r2SCAN meta-GGA predicts that Cs4ZnP2(0001) surface [R-3m, no. 166] has a valence band maximum below the vacuum level of 1.91 eV.
r2SCAN meta-GGA predicts that Cs2Sn2O3(1 0 0) surface [Pnma, no. 62] has a valence band maximum below the vacuum level of 3.56 eV.
r2SCAN+rVV10 predicts that KNaSe(1 0 0) surface [Pnma, no. 62] has a valence band maximum below the vacuum level of 3.03 eV.
r2SCAN+rVV10 gives CsLaMgTe3(0 1 0) surface [Cmcm, no. 63] a valence band maximum below the vacuum level of 3.69 eV.
r2SCAN+rVV10 predicts that a (0 0 1)-oriented surface of HfS3 (hafnium trisulfide) [P2_1/m, no. 11] has a valence band maximum below the vacuum level of 6.24 eV.
r2SCAN meta-GGA gives the (121) surface of orthorhombic LaInO3 [Pnma] a valence band maximum below the vacuum level of 6.01 eV.
r2SCAN meta-GGA predicts that a (1 1 0)-oriented surface of MgTa2O6 (magnesium tantalate) [P4_2/mnm, no. 136] has a valence band maximum below the vacuum level of 7.95 eV.
r2SCAN+rVV10 gives tetragonal palladium sulfide(1 2 1) surface a valence band maximum below the vacuum level of 5.81 eV.
r2SCAN meta-GGA gives MgCdO2(10-14) surface [R-3m, no. 166] a valence band maximum below the vacuum level of 5.13 eV.
r2SCAN+rVV10 gives SbAs3Te6(1 0 -2) surface [P2_1/m, no. 11] a valence band maximum below the vacuum level of 4.81 eV.
r2SCAN meta-GGA predicts that SrCa(CO3)2(0 1 0) surface [Pmc2_1, no. 26] has a valence band maximum below the vacuum level of 5.94 eV.
r2SCAN+rVV10 gives the (0001) surface of TlErTe2 [R-3m] (remark: 4f levels left out) a valence band maximum below the vacuum level of 3.81 eV.